Computed values

With anisotropic Eliashberg theory in r2SCAN, we obtain for NbMgB4 in Immm (spin-orbit: if heavy) a r2SCAN superconducting critical temperature from the anisotropic Eliashberg equations with any spin–orbit coupling (SOC) correction applied of 0.0 K.